{"formula": "GeSiO₄", "sg": "Pmmm", "xc": "HSE06", "volume per atom [Å³/atom]": 8.5}
{"formula": "BeCdSe₂(1 0 0) surface", "sg": "Pmn2₁", "case": "d_slab = 7.8 Å", "xc": "HISS", "remark": "doubtful: it includes the strain energy of another functional's geometry", "surface energy σ [J/m2]": 0.33}
{"formula": "MgSc₃S", "sg": "Pm3̄m", "case": "substitutional iron impurity at the magnesium site, 1 of 8 replaced", "xc": "r²SCAN", "remark": "doubtful: it includes the strain energy of another functional's geometry", "substitution energy [eV]": 1.63}
{"formula": "Ir₃Zn(112̄0) surface", "sg": "P6̄m2", "case": "d_slab = 8.2 Å", "xc": "MVS", "calculated band gap [eV]": 0.00}
{"formula": "CdHgC₄N₄S₄", "sg": "P1", "case": "neutral nitrogen vacancy, 28-atom supercell", "xc": "SOGGA", "total spin moment per cell [μB]": 0.999, "maximum local spin moment [μB]": 0.241}
{"formula": "Ga₃AlP₃As", "sg": "Pmm2", "case": "substitutional tellurium impurity at the phosphorus site (site 3 of 6), 1 of 12 replaced", "xc": "HSE06", "substitution energy [eV]": 1.74}
{"formula": "InGa₅P₆", "sg": "Pmm2", "case": "substitutional cadmium impurity at the gallium site (site 3 of 3), 1 of 10 replaced", "xc": "PBEsol", "substitution energy [eV]": 1.45}
{"formula": "CoNiAl₆", "sg": "P6̄m2", "case": "substitutional zinc impurity at the aluminum site (next to 3 Ni), 16.7% Zn doping", "xc": "r²SCAN", "electronic density of states near the Fermi level (within about 0.4 eV) [states/eV per atom]": 0.191}
{"formula": "MgSc₂Au₄In(112̄0) surface", "sg": "R3̄m", "case": "d_slab = 4.7 Å", "xc": "r2SCAN+SOC", "electronic density of states near the Fermi level (within about 0.2 eV) [states/eV per atom]": 0.569}
{"formula": "Zr₄Ag₄Si₃Ge₅", "sg": "I4mm", "xc": "PET-OMAD-S (machine-learned potential)", "bulk modulus [GPa]": 117}
{"formula": "Mg2GeSe4", "sg": "I-42m", "xc": "LAK", "calculated minimum direct band gap [eV]": 3.033, "experiment": "Mg2GeSe4 (orthorhombic, Pnma): band gap = 2.02 eV (single crystal)"}
{"formula": "BaBe₂N₂", "sg": "I4/mcm", "case": "neutral interstitial nitrogen, supercell size: 30 atoms, reference: pure elements", "xc": "r²SCAN", "E_form [eV]": 1.75}